Computed values

compound	space group	system	method	remark	result
cubic Al$_{3}$GaAs$_{4}$	P$\bar{4}$3m, cubic	point defect v$_{Al}$	r2SCAN with HSE06 band edges	further charges may be stable	transition level above valence band (+3/+1) 0.39 eV; transition level below conduction band (+3/+1) 1.51 eV; transition level above valence band (+1/-1) 0.63 eV; transition level below conduction band (+1/-1) 1.27 eV; transition level above valence band (-2/-3) 1.36 eV; transition level below conduction band (-2/-3) 0.54 eV
monoclinic Sb$_{2}$S$_{3}$	C2/m, monoclinic	point defect Te$_{Sb}$, Wyckoff position 4i (0.01, 0, 0.29)	DFT-HSE06	-	transition level above valence band (+1/-1) 1.05 eV; transition level below conduction band (+1/-1) 0.71 eV; transition level above valence band (-1/-3) 1.25 eV; transition level below conduction band (-1/-3) 0.51 eV
trigonal SnGaBaH	P3m1, trigonal	point defect N$_{Sn}$	r2SCAN with HSE06 band edges	-	transition level above valence band (+1/0) 0.51 eV; transition level below conduction band (+1/0) 0.31 eV; transition level above valence band (0/-1) 0.53 eV; transition level below conduction band (0/-1) 0.29 eV
tetragonal Zn$_{2}$TeSe	I$\bar{4}$2d, tetragonal	point defect H$_{i}$	DD-RSH-CAM	-	transition level above valence band (+1/-1) 1.48 eV; transition level below conduction band (+1/-1) 1.32 eV